DFT results

With DFT-r2SCAN, we obtain for orthorhombic AlNaF4 (Cmcm, No. 63) a calculated density of 2.95 g/cm^3, a decomposition energy ΔEd (compound minus competing phases) of 2 meV atom⁻¹ and an atomization energy per atom of 4.98 eV/atom.
Calculations on cubic PbSc3C (Pm-3m, No. 221) with DFT-r2SCAN yield a calculated density of 6.24 g/cm^3, a decomposition energy ΔEd (compound minus competing phases) of -47 meV atom⁻¹ and a density of states at the Fermi level of 0.52 per eV per atom.
Calculations on SrNdON (P4/mmm) with DFT-r2SCAN yield a calculated density of 6.34 g/cm^3 and a decomposition energy ΔEd (compound minus competing phases) of 71 meV atom⁻¹.
Calculations on rhombohedral Ag2NaSbCl6 (R-3, No. 148) with r2SCAN+rVV10 yield a calculated density of 3.79 g/cm^3, a decomposition energy ΔEd (compound minus competing phases) of 43 meV atom⁻¹ and an atomization energy per atom of 2.89 eV/atom.
With DFT-r2SCAN, we obtain for monoclinic ReSr2NaO6 (P2_1/c, No. 14) a calculated density of 5.92 g/cm^3 and an atomization energy per atom of 5.45 eV/atom.
Calculations on rhombohedral W2In3Li3O12 (R3, No. 146) with DFT-r2SCAN yield a calculated density of 6.88 g/cm^3, a decomposition energy ΔEd (compound minus competing phases) of 57 meV atom⁻¹ and an atomization energy per atom of 5.24 eV/atom.
Calculations on rhombohedral TaLuPbBaO6 (R3, No. 146) with DFT-r2SCAN yield a calculated density of 8.98 g/cm^3, a decomposition energy ΔEd (compound minus competing phases) of 11 meV atom⁻¹ and an atomization energy per atom of 6.42 eV/atom.
Calculations on rhombohedral ScI3 (R-3, No. 148) with r2SCAN+rVV10 yield a calculated density of 4.66 g/cm^3 and an atomization energy per atom of 3.58 eV/atom. Measurements on it find a density of 4.7 g/cm³ and a cohesive energy of 3.23 eV per atom (heats of formation).
Calculations on rhombohedral RhThSb (R3m, No. 160) with DFT-r2SCAN yield a calculated density of 10.32 g/cm^3, a decomposition energy ΔEd (compound minus competing phases) of 102 meV atom⁻¹, an atomization energy per atom of 5.72 eV/atom and a density of states at the Fermi level of 0.32 per eV per atom.
With DFT-r2SCAN, we obtain for Ca2CdP2 (Cmc21) a calculated density of 3.56 g/cm^3, a decomposition energy ΔEd (compound minus competing phases) of -49 meV atom⁻¹ and an atomization energy per atom of 3.49 eV/atom.
With DFT-r2SCAN, we obtain for hexagonal ThTe (P6_3/mmc, No. 194) a calculated density of 9.56 g/cm^3, an atomization energy per atom of 5.34 eV/atom and a density of states at the Fermi level of 0.633 per eV per atom. As measured, ThTe (CsCl type, Pm-3m) has a density of 10.61 g/cm³ (X-ray density).
With DFT-r2SCAN, we obtain for monoclinic WBiK5O4 (P2_1, No. 4) a calculated density of 3.70 g/cm^3, a decomposition energy ΔEd (compound minus competing phases) of 10 meV atom⁻¹ and an atomization energy per atom of 4.04 eV/atom.
Calculations on (NS2)(AsF6) (C2/m) with r2SCAN+D4 yield a calculated density of 2.86 g/cm^3 and a decomposition energy ΔEd (compound minus competing phases) of 65 meV atom⁻¹. Experiment gives (NS2)(AsF6) (C2/m) a density of 2.66 g/cm³ (monoclinic, single crystal, 293 K, X-ray density, X-ray diffraction).
With r2SCAN+D4, we obtain for rhombohedral ZrZnN2 (R-3m, No. 166) a calculated density of 6.23 g/cm^3 and a decomposition energy ΔEd (compound minus competing phases) of 31 meV atom⁻¹.
Calculations on cubic Laves phase Pd2Sr with DFT-PBEsol yield a calculated density of 8.48 g/cm^3 and a density of states at the Fermi level of 0.50 per eV per atom. As measured, it has a density of 8.474 g/cm³ (Cu2Mg type (C15)).
With DFT-r2SCAN, we obtain for orthorhombic ZnCuSr (Pnma, No. 62) a calculated density of 5.42 g/cm^3, a decomposition energy ΔEd (compound minus competing phases) of 53 meV atom⁻¹, an atomization energy per atom of 2.51 eV/atom and a density of states at the Fermi level of 0.50 per eV per atom.